{"formula": "amorphous Ga-Zn-O with Ga:Zn = 2:1", "case": "O atom (bonded to 2 Ga and 1 Zn; to 2 Ga without the defect; 3.81 Å from the defect) at an O vacancy holding two H (charge 0; as two H on metals; the missing O was bonded to 2 Ga and 1 Zn; nearest metals Ga at 1.7 Å, Zn at 1.8 Å, Ga at 2.1 Å, Ga at 3.0 Å and Ga at 3.3 Å)", "xc": "DFT (r2SCAN)", "remark": "not checked against measurements; a learned potential made the glass; with the core hole its sign may differ", "initial-state O 1s binding energy relative to the average for oxygen in the defect-free film [eV]": -0.77, "O 1s binding energy shift in the initial-state approximation, relative to the same atom without the defect [eV]": 0.07}
{"formula": "a-InGaZnO (In:Ga:Zn = 1:4:1)", "case": "O atom (bonded to 1 In and 2 Ga; 3.11 Å from the defect) at interstitial H (charge +1; as a hydroxyl; nearest metals Ga at 2.3 Å, Ga at 2.4 Å, Ga at 2.7 Å, Ga at 3.0 Å and Ga at 3.0 Å)", "xc": "DFT (r2SCAN)", "remark": "not checked against measurements; a learned potential made the glass; without the cell's charged background, about 0.2 eV higher per unit of positive charge; with the core hole its sign may differ", "initial-state O 1s binding energy relative to the average for oxygen in the defect-free film [eV]": -0.22, "O 1s binding energy shift in the initial-state approximation, relative to the same atom without the defect [eV]": 0.04}